[ωB97X-D3(BJ)] gaseous V(OMe)3, name: trimethoxovanadium: shortest V-O distance (center to ligand) = 1.767 Å, longest V-O distance (center to ligand) = 1.806 Å, smallest O-V-O angle = 115 degrees, largest O-V-O angle = 130 degrees
[ωB97X-D3(BJ)] gaseous VO(OH)⁻, quartet, anion of: hydroxooxovanadium: shortest V-O distance (center to ligand) = 1.639 Å, longest V-O distance (center to ligand) = 1.903 Å, O-V-O angle = 141 degrees
[ωB97X-D3(BJ)] gaseous VO(OH)⁺, doublet, cation of: hydroxooxovanadium: shortest V-O distance (center to ligand) = 1.523 Å, longest V-O distance (center to ligand) = 1.724 Å, O-V-O angle = 121 degrees
[ωB97X-D3(BJ)] gaseous VO2(OH)⁻, doublet, anion of: hydroxodioxovanadium: shortest V-O distance (center to ligand) = 1.637 Å, longest V-O distance (center to ligand) = 1.875 Å, smallest O-V-O angle = 119 degrees, largest O-V-O angle = 121 degrees
[PBE0-D3(BJ)] gaseous VO(OMe)3: shortest V-O distance (centre to ligand) = 1.563 Å, longest V-O distance (centre to ligand) = 1.755 Å, intrinsic atomic orbital charge on the central V = 1.50 e, Bader charge on the central V = 2.28 e
[ωB97X-D3(BJ)] gaseous VO(OiPr)2, name: diisopropoxooxovanadium: shortest V-O distance (center to ligand) = 1.575 Å, longest V-O distance (center to ligand) = 1.769 Å, smallest O-V-O angle = 119 degrees, largest O-V-O angle = 122 degrees
[ωB97X-D3(BJ)] gaseous V(OH)4, name: tetrahydroxovanadium: shortest V-O distance (center to ligand) = 1.769 Å, longest V-O distance (center to ligand) = 1.781 Å, smallest O-V-O angle = 102 degrees, largest O-V-O angle = 113 degrees